- tetragonal Ca$_{3}$MgSe$_{4}$ (P4/mmm): r²SCAN density 3.85 g/cm³, energy above competing phases 37 meV/atom, cohesive energy 4.33 eV/atom
- ZrTi2N4 (Cmcm): r²SCAN density 5.56 g/cm³, energy above competing phases 12 meV/atom, cohesive energy 6.61 eV/atom, states at Fermi level 0.06 per eV per atom
- orthorhombic Sc$_{2}$SeS$_{2}$ (Immm): r²SCAN density 3.39 g/cm³, energy above competing phases 12 meV/atom, cohesive energy 5.40 eV/atom
- hexagonal TKPP (P6$_{3}$/mmc): r²SCAN density 2.44 g/cm³, energy above competing phases 24 meV/atom, cohesive energy 4.73 eV/atom [measured: K4P2O7 (phase not stated): density 2.33 g/cm³]
- orthorhombic CsNdHgTe$_{3}$ (Cmcm): r2SCAN+rVV10 density 6.28 g/cm³, energy above competing phases -32 meV/atom
- Hf5N4 (P-3m1): r²SCAN density 13.64 g/cm³, energy above competing phases 20 meV/atom, cohesive energy 7.45 eV/atom, states at Fermi level 0.31 per eV per atom
- hexagonal Ir$_{3}$Zn (P6$_{3}$/mmc): r²SCAN density 18.92 g/cm³, energy above competing phases 191 meV/atom, cohesive energy 5.64 eV/atom, states at Fermi level 1.36 per eV per atom
- orthorhombic PrIrIn$_{2}$ (Cmcm): r²SCAN density 10.15 g/cm³, energy above competing phases -13 meV/atom, states at Fermi level 0.60 per eV per atom
- MgMo2O7 (P2/c): r2SCAN+U density 3.58 g/cm³, energy above competing phases 47 meV/atom
- YRh2Si2 (I4/mmm): r²SCAN density 7.17 g/cm³, energy above competing phases -102 meV/atom, cohesive energy 6.05 eV/atom, states at Fermi level 0.44 per eV per atom
- orthorhombic arsenic(V) sulfide (Fdd2): r2SCAN+rVV10 density 2.67 g/cm³, energy above competing phases 65 meV/atom, cohesive energy 3.13 eV/atom
- elpasolite K$_{2}$NaCrF$_{6}$: r2SCAN+U density 3.17 g/cm³, energy above competing phases -43 meV/atom
- monoclinic BaCo$_{2}$(PO$_{4}$)$_{2}$·H$_{2}$O (C2): r2SCAN+U density 4.09 g/cm³, energy above competing phases 6 meV/atom
- CaTi2SnO6 (Pmc21): r2SCAN+rVV10 density 4.94 g/cm³, energy above competing phases 63 meV/atom, cohesive energy 6.26 eV/atom
- rhombohedral TlLaTe$_{2}$ (R-3m): r2SCAN+rVV10 density 6.65 g/cm³, energy above competing phases -2 meV/atom, cohesive energy 4.22 eV/atom
- hexagonal Ba$_{10}$Ge$_{7}$O$_{3}$ (P-6m2): r²SCAN density 5.19 g/cm³, energy above competing phases 40 meV/atom, cohesive energy 4.09 eV/atom
- cubic BiNiSe (F-43m): r2SCAN+rVV10 density 9.13 g/cm³, energy above competing phases 294 meV/atom, cohesive energy 3.34 eV/atom, states at Fermi level 0.32 per eV per atom
- monoclinic NaCaYWO$_{6}$ (P2$_{1}$): r²SCAN density 5.64 g/cm³, energy above competing phases 6 meV/atom, cohesive energy 6.21 eV/atom
- SrAuO2 (C2/m): r²SCAN density 8.31 g/cm³, energy above competing phases 49 meV/atom, cohesive energy 4.41 eV/atom
- monazite-type calcium sulphate: r²SCAN density 3.17 g/cm³, energy above competing phases 14 meV/atom, cohesive energy 5.11 eV/atom [measured: CaSO4 (Cmcm): cohesive energy 2887.8 kJ/mol (298 K, enthalpy of atomisation at 298.15 K); CaSO4 (anhydrite, Cmcm): density 3 g/cm³ (from specific gravity)]
- orthorhombic BaIn$_{2}$Te$_{2}$S$_{2}$ (Cccm): r²SCAN density 4.75 g/cm³, energy above competing phases 43 meV/atom, cohesive energy 3.59 eV/atom
- rhombohedral Ca$_{4}$NiO$_{6}$ (R-3c): r²SCAN density 3.96 g/cm³, energy above competing phases -9 meV/atom, cohesive energy 5.37 eV/atom
- tetragonal copper zinc tin sulfide (I-4): r2SCAN+rVV10 density 4.66 g/cm³, energy above competing phases 4 meV/atom, cohesive energy 3.79 eV/atom [measured: density 4.6 g/cm³ (kesterite, X-ray density from cell and atomic weights, approximate)]
- tetragonal ordered Cd$_{0.2}$Zn$_{0.8}$Te (I-4): r2SCAN+rVV10 density 5.74 g/cm³, energy above competing phases 4 meV/atom, cohesive energy 2.58 eV/atom
- SrAg3F6 (Cmmm): r²SCAN density 5.18 g/cm³, energy above competing phases 57 meV/atom, cohesive energy 3.65 eV/atom
- tetragonal Ba$_{2}$Ga (I4/mmm): vdW-DF3-opt2 density 4.65 g/cm³, energy above competing phases 0 meV/atom, states at Fermi level 0.67 per eV per atom
- orthorhombic CaYZn$_{4}$ (Immm): r²SCAN density 5.26 g/cm³, energy above competing phases 16 meV/atom, cohesive energy 2.38 eV/atom, states at Fermi level 0.48 per eV per atom
- tetragonal Ca$_{5}$Pt$_{3}$ (I4/mcm): r²SCAN density 6.75 g/cm³, energy above competing phases 33 meV/atom, cohesive energy 4.28 eV/atom, states at Fermi level 0.30 per eV per atom
- 6H-perovskite LiBa$_{3}$Ir$_{2}$O$_{9}$: r²SCAN density 7.58 g/cm³, energy above competing phases -28 meV/atom, cohesive energy 5.17 eV/atom
- tetragonal Hg$_{2}$Cd (I4/mmm): r²SCAN density 11.92 g/cm³, energy above competing phases 8 meV/atom, cohesive energy 0.66 eV/atom, states at Fermi level 0.28 per eV per atom
- hexagonal ThB$_{2}$C (P6/mmm), spin-paired calculation: r²SCAN density 8.81 g/cm³, cohesive energy 7.00 eV/atom, states at Fermi level 0.211 per eV per atom
- orthorhombic CdAlSbTe (Pmn2$_{1}$): r2SCAN+rVV10 density 5.11 g/cm³, energy above competing phases 6 meV/atom, cohesive energy 2.96 eV/atom